{"formula": "HfZrO4", "sg": "Pc, #7", "case": "Al–H complex (Al_Hf–H_i), polar orthorhombic phase, Hf and Zr in alternate (001) planes, charge -1, spin 1/2, about C1 symmetry, nucleus: Zr with 7 O at 2.07 to 2.25 Å, 3.54 Å from the atom with the most spin", "xc": "DFT-HSE06", "remark": "hardly checked against measurements for such a metal; this charge is never the stable one; the orbital term is left out, and may be large; the isotropic part lacks core polarization", "⁹¹Zr dipolar hyperfine term T (A∥ = a_iso + 2T) [MHz]": 1.23}